First-principles data

With r2SCAN ΔSCF on r2SCAN+rVV10 geometries, we obtain for a surface Mg atom (bonded to 5 O, and to N of the adsorbate; 1.1 Å below the adsorbate-free surface's top heavy atom; one of 3 alike) beside the adsorbed product of the step OH* + aniline → NHPh* + H2O on hydroxylated MgO(111) substrate with 13.1 × 10¹⁴ bridging OH groups/cm² (θ = 1.09 nm⁻²) (remark: the product may have lower forms) a XPS chemical shift of Mg 2p3/2 from the substrate component of 0.12 eV, a Mg 2p3/2 BE shift from the substrate line (initial-state part only) of 0.16 eV and a Mg 2p3/2 core-level shift from the substrate line (final-state part only) of -0.04 eV.